Simulation summary

Formula & Space group & Theory & E_form [eV per atom] \\
\hline
Hg2MgPd5 & Cmmm & r²SCAN & -0.4 \\
InNb6Te8 & P-6 & r²SCAN & -0.5 \\